- BiLaO2Te in No. 11: r2SCAN meta-GGA onset of strong absorption (10 per μm) 2.731 eV, reflectance at 589 nm 27.97 %, refractive index at 589 nm 3.245, extinction coefficient at 589 nm 0.002, refractive index at 193 nm 1.767, extinction coefficient at 193 nm 1.528
- BiCu2LaO2S2 in No. 35: HSE06 hybrid DFT onset of strong absorption (10 per μm) 2.986 eV, reflectance at 589 nm 24.12 %, refractive index at 589 nm 2.930, extinction coefficient at 589 nm 0.000, refractive index at 193 nm 2.774, extinction coefficient at 193 nm 1.299
- Br6SnTi in No. 225: B3LYP onset of strong absorption (10 per μm) 2.975 eV, reflectance at 589 nm 19.15 %, refractive index at 589 nm 2.557, extinction coefficient at 589 nm 0.000, refractive index at 193 nm 1.036, extinction coefficient at 193 nm 0.918
- 2H-tungsten telluride: DFT-LDA onset of strong absorption (10 per μm) 1.391 eV, reflectance at 589 nm 47.01 %, refractive index at 589 nm 4.749, extinction coefficient at 589 nm 1.672, refractive index at 193 nm 1.584, extinction coefficient at 193 nm 1.972
- AlLuSe4Zn in No. 82: HSEsol onset of strong absorption (10 per μm) 4.038 eV, reflectance at 589 nm 19.45 %, refractive index at 589 nm 2.578, extinction coefficient at 589 nm 0.000, refractive index at 193 nm 2.330, extinction coefficient at 193 nm 2.095
- O6Pb2SnZr in No. 123: GW (G0W0@HSE06) onset of strong absorption (10 per μm) 4.533 eV, reflectance at 589 nm 16.78 %, refractive index at 589 nm 2.388, extinction coefficient at 589 nm 0.000, refractive index at 193 nm 2.480, extinction coefficient at 193 nm 1.279
- As3PRu2 in No. 6: HSE12 onset of strong absorption (10 per μm) 2.130 eV, reflectance at 589 nm 44.27 %, refractive index at 589 nm 4.941, extinction coefficient at 589 nm 0.411, refractive index at 193 nm 2.242, extinction coefficient at 193 nm 3.122
- epsilon-iron monosilicide, -4.5% equibiaxial strain in (110), other strain components zero: N12 onset of strong absorption (10 per μm) 0.258 eV, reflectance at 589 nm 48.33 %, refractive index at 589 nm 3.884, extinction coefficient at 589 nm 2.493, refractive index at 193 nm 2.688, extinction coefficient at 193 nm 2.315
- BaGa4O7 in Pmn21: SG4 onset of strong absorption (10 per μm) 3.980 eV, reflectance at 589 nm 10.80 %, refractive index at 589 nm 1.979, extinction coefficient at 589 nm 0.000, refractive index at 193 nm 2.096, extinction coefficient at 193 nm 0.606
- LiCu3ZrTe4 in P-43m, +3.6% shear strain between [001] and [110]: HSE06 hybrid DFT onset of strong absorption (10 per μm) 2.866 eV, reflectance at 589 nm 24.89 %, refractive index at 589 nm 2.991, extinction coefficient at 589 nm 0.000, refractive index at 193 nm 2.089, extinction coefficient at 193 nm 1.663
- BiCs4Cu2P in No. 38: DD-RSH-CAM onset of strong absorption (10 per μm) 2.258 eV, reflectance at 589 nm 28.14 %, refractive index at 589 nm 3.252, extinction coefficient at 589 nm 0.147, refractive index at 193 nm 1.145, extinction coefficient at 193 nm 1.349
- Ca2SrTe3 in No. 164: r2SCAN meta-GGA onset of strong absorption (10 per μm) 3.065 eV, reflectance at 589 nm 20.65 %, refractive index at 589 nm 2.666, extinction coefficient at 589 nm 0.000, refractive index at 193 nm 1.871, extinction coefficient at 193 nm 1.891
- barium hafnium sulfide in No. 148: HSE06 hybrid DFT onset of strong absorption (10 per μm) 3.724 eV, reflectance at 589 nm 17.87 %, refractive index at 589 nm 2.465, extinction coefficient at 589 nm 0.000, refractive index at 193 nm 2.546, extinction coefficient at 193 nm 1.131
- F14In2SbSc3 in No. 44: DFT (PBEsol) onset of strong absorption (10 per μm) 4.188 eV, reflectance at 589 nm 9.423 %, refractive index at 589 nm 1.886, extinction coefficient at 589 nm 0.000, refractive index at 193 nm 1.595, extinction coefficient at 193 nm 0.625
- body-centered cubic silver orthophosphate, +0.75% (001) biaxial strain: PBE0 onset of strong absorption (10 per μm) 5.364 eV, reflectance at 589 nm 9.144 %, refractive index at 589 nm 1.867, extinction coefficient at 589 nm 0.000, refractive index at 193 nm 2.186, extinction coefficient at 193 nm 0.276 [measured: unstrained Ag3PO4 (cubic H2_1, P-43n): refractive index = 1.975 (at 589 nm)]
- LaO6Sc3 in No. 148: r2SCAN meta-GGA onset of strong absorption (10 per μm) 4.837 eV, reflectance at 589 nm 12.55 %, refractive index at 589 nm 2.097, extinction coefficient at 589 nm 0.000, refractive index at 193 nm 2.431, extinction coefficient at 193 nm 1.090
- La7O12Y in No. 6, at a pressure of 12 GPa: PBE0-1/3 onset of strong absorption (10 per μm) 6.525 eV, reflectance at 589 nm 11.63 %, refractive index at 589 nm 2.035, extinction coefficient at 589 nm 0.000, refractive index at 193 nm 2.504, extinction coefficient at 193 nm 0.115
- InGa6P4Sb3 in Cm, +0.5% uniaxial strain along [010]: HSE06 hybrid DFT onset of strong absorption (10 per μm) 2.290 eV, reflectance at 589 nm 35.42 %, refractive index at 589 nm 3.912, extinction coefficient at 589 nm 0.323, refractive index at 193 nm 1.365, extinction coefficient at 193 nm 2.829
- SeTe7Zn8 in No. 25: BEEF-vdW onset of strong absorption (10 per μm) 2.416 eV, reflectance at 589 nm 30.52 %, refractive index at 589 nm 3.449, refractive index at 193 nm 1.457
- SrTaNO2 in Pmc21, +1% uniaxial strain along [010]: HSE06 hybrid DFT onset of strong absorption (10 per μm) 3.950 eV, reflectance at 589 nm 16.84 %, refractive index at 589 nm 2.392, extinction coefficient at 589 nm 0.000, refractive index at 193 nm 2.244, extinction coefficient at 193 nm 0.963
- Mn2CrGaO6 in R3: r2SCAN meta-GGA onset of strong absorption (10 per μm) 0.633 eV, reflectance at 589 nm 16.97 %, refractive index at 589 nm 2.401, extinction coefficient at 589 nm 0.010, refractive index at 193 nm 1.968, extinction coefficient at 193 nm 1.325
- AcBa2I2LaO4 in No. 38: B3LYP onset of strong absorption (10 per μm) 5.928 eV, reflectance at 589 nm 10.72 %, refractive index at 589 nm 1.973, extinction coefficient at 589 nm 0.000, refractive index at 193 nm 2.881, extinction coefficient at 193 nm 0.459
- BaSr3O8 in Pmm2: TPSS onset of strong absorption (10 per μm) 6.181 eV, reflectance at 589 nm 7.633 %, refractive index at 589 nm 1.764, extinction coefficient at 589 nm 0.000, refractive index at 193 nm 2.138, extinction coefficient at 193 nm 0.200
- AgCu3Si2Te8Zn2 in No. 5, -0.5% (010) biaxial strain: r2SCAN meta-GGA onset of strong absorption (10 per μm) 1.512 eV, reflectance at 589 nm 30.41 %, refractive index at 589 nm 3.320, extinction coefficient at 589 nm 0.648, refractive index at 193 nm 1.692, extinction coefficient at 193 nm 2.165
- Hf2Fe2Ir2TlGa in P-4m2: LAK (remark: doubtful: so small a gap may close between the k-points) onset of strong absorption (10 per μm) 1.220 eV, reflectance at 589 nm 51.63 %, refractive index at 589 nm 4.567, extinction coefficient at 589 nm 2.603, refractive index at 193 nm 1.910, extinction coefficient at 193 nm 2.469
- Ca3Ga3O14Sn2V in No. 150, with the lattice vectors of Ca3Al3Sn2VO14: r2SCAN meta-GGA onset of strong absorption (10 per μm) 2.749 eV, reflectance at 589 nm 16.77 %, refractive index at 589 nm 2.385, refractive index at 193 nm 1.884, extinction coefficient at 193 nm 0.730
- Br2Pb3Te2 in No. 12, +1.5% (001) biaxial strain: rVV10 onset of strong absorption (10 per μm) 1.684 eV, reflectance at 589 nm 47.53 %, refractive index at 589 nm 4.482, extinction coefficient at 589 nm 2.029, refractive index at 193 nm 1.061, extinction coefficient at 193 nm 1.320
- Ca2MgSe7Si2 in No. 113: SCAN onset of strong absorption (10 per μm) 3.551 eV, reflectance at 589 nm 18.40 %, refractive index at 589 nm 2.502, extinction coefficient at 589 nm 0.000, refractive index at 193 nm 2.193, extinction coefficient at 193 nm 1.723
- AsB4BiSb2 in No. 38, +0.8% (001) biaxial strain: GW (G0W0@HSE06) onset of strong absorption (10 per μm) 3.074 eV, reflectance at 589 nm 31.54 %, refractive index at 589 nm 3.561, extinction coefficient at 589 nm 0.061, refractive index at 193 nm 2.196, extinction coefficient at 193 nm 3.183
- Hg2SeTe2Zn in No. 156: TASK onset of strong absorption (10 per μm) 1.906 eV, reflectance at 589 nm 29.95 %, refractive index at 589 nm 3.264, extinction coefficient at 589 nm 0.676, refractive index at 193 nm 1.861, extinction coefficient at 193 nm 1.579
- Rb4SeTe3 in No. 6, with the lattice vectors of Cs4Te3Se: TASK onset of strong absorption (10 per μm) 2.327 eV, reflectance at 589 nm 14.15 %, refractive index at 589 nm 2.205, extinction coefficient at 589 nm 0.034, refractive index at 193 nm 1.919, extinction coefficient at 193 nm 0.623
- Ga5N3As2 in C2: r2SCAN meta-GGA onset of strong absorption (10 per μm) 2.511 eV, reflectance at 589 nm 28.43 %, refractive index at 589 nm 3.266, extinction coefficient at 589 nm 0.236, refractive index at 193 nm 2.330, extinction coefficient at 193 nm 2.268